First-principles data

LaPd₈Al₄ in I4/mmm, #139 / DFT-r2SCAN / C11: 229 GPa / C12: 124 GPa / C13: 92.9 GPa / C33: 219 GPa / C44: 36.4 GPa / C66: 62.7 GPa
Ca₂W₂N₅ in C2/m, #12 / DFT-r2SCAN / C11: 196 GPa / C12: 142 GPa / C13: 71.1 GPa / C22: 237 GPa / C23: 104 GPa / C33: 180 GPa
Ca₂LaIrO₆ in P2₁/c, #14 / DFT-r2SCAN / C44: 42.9 GPa / C55: 43.8 GPa / C66: 62.9 GPa / C15: 0.6 GPa / C25: 17.3 GPa / C35: -9.0 GPa
Ru₂GeP in P2₁/c, #14 / DFT-r2SCAN / C44: 98.8 GPa / C55: 124 GPa / C66: 122 GPa / C15: 3.8 GPa / C25: 0.1 GPa / C35: -0.8 GPa
Ba₂CaF₈ in Cm, #8 / DFT-r2SCAN / C46: 7.7 GPa
BaMgBiF in P4/nmm / r2SCAN+rVV10 / C11: 89.5 GPa / C12: 17.4 GPa / C13: 30.6 GPa / C33: 48.4 GPa / C44: 31.4 GPa / C66: 23.7 GPa
Y2Ga2Al3 in C2/m / DFT-r2SCAN / C44: 74.5 GPa / C55: 46.1 GPa / C66: 60.9 GPa / C15: -1.7 GPa / C25: 3.3 GPa / C35: -12.0 GPa
Co₅Zn in C2/m, #12 / DFT-r2SCAN / C46: 18.7 GPa
Sc₃Cu₂Zn in P4/mmm, #123 / DFT-r2SCAN / C11: 134 GPa / C12: 68.5 GPa / C13: 71.5 GPa / C33: 127 GPa / C44: 61.0 GPa / C66: 59.5 GPa
ε-VO(PO₄) in Cc, #9 / DFT-r2SCAN / C44: 24.8 GPa / C55: 62.9 GPa / C66: 68.9 GPa / C15: -57.6 GPa / C25: -4.0 GPa / C35: -37.9 GPa
Pt₅Bi₈I₃ in C2/m, #12 / r2SCAN+rVV10 / C11: 74.4 GPa / C12: 32.0 GPa / C13: 31.7 GPa / C22: 85.3 GPa / C23: 43.5 GPa / C33: 78.8 GPa
C₈H₁₂F₆N₄O₆S₂Zn in P1̄, #2 / r2SCAN+rVV10 / C44: 6.0 GPa / C55: 7.8 GPa / C66: 3.2 GPa / C14: -0.1 GPa / C15: 0.6 GPa / C16: -1.8 GPa
La3CuAl3 in C2/m / DFT-r2SCAN / C11: 99.5 GPa / C12: 28.8 GPa / C13: 34.1 GPa / C22: 88.3 GPa / C23: 31.2 GPa / C33: 84.7 GPa
Sc4Zn3Ga in R-3m / DFT-r2SCAN / C11: 171 GPa / C12: 48.5 GPa / C13: 31.5 GPa / C33: 187 GPa / C44: 44.8 GPa / C14: -24.0 GPa
Rb2ZnH4 in Pnma / DFT-r2SCAN / C11: 27.8 GPa / C12: 10.0 GPa / C13: 11.2 GPa / C22: 33.9 GPa / C23: 9.0 GPa / C33: 31.5 GPa
Ca2Rh3P2 in C2/m / DFT-r2SCAN / C11: 136 GPa / C12: 51.1 GPa / C13: 38.8 GPa / C22: 131 GPa / C23: 72.2 GPa / C33: 164 GPa
YAl₃Ge₃ in R3̄, #148 / DFT-r2SCAN / C15: -8.6 GPa
ordered SnTe₀.₅Se₁.₅ in Pm, #6 / r2SCAN+rVV10 / C46: 1.2 GPa
Ni₂SnBi in Pmmn, #59 / DFT-r2SCAN / C44: 66.4 GPa / C55: 40.6 GPa / C66: 70.1 GPa
Fe₆PdPt in Cmmm, #65 / DFT-r2SCAN / C11: 187 GPa / C12: 175 GPa / C13: 179 GPa / C22: 279 GPa / C23: 105 GPa / C33: 280 GPa
BiInTe in Pnma / r2SCAN+rVV10 / C11: 53.3 GPa / C12: 18.9 GPa / C13: 19.7 GPa / C22: 61.3 GPa / C23: 21.5 GPa / C33: 21.6 GPa
MgMn₄O₈ in P1̄, #2 / r2SCAN+U / C24: 19.7 GPa / C25: -0.3 GPa / C26: 40.4 GPa / C34: 1.4 GPa / C35: -29.4 GPa / C36: 14.9 GPa
ZrTiMn₁₁ in Cm, #8 / DFT-r2SCAN / C44: 53.1 GPa / C55: 66.9 GPa / C66: 54.2 GPa / C15: 3.5 GPa / C25: -11.4 GPa / C35: 9.6 GPa
MnTi₃Sn₂(PO₄)₆ in R3, #146 / r2SCAN+U / C15: -3.4 GPa